Computed values

formula  space group  system  functional  remark  solution energy (without zero-point energy) [eV]  solution energy (with zero-point energy from r2SCAN) [eV]
ScAl  Pm-3m, no. 221  B_i, most stable position, B coordination: 2 Al + 4 Sc, B precursor: B2H6, by-product: H2  RPBE on rescaled r2SCAN geometries  not checked against measurements  1.01  0.70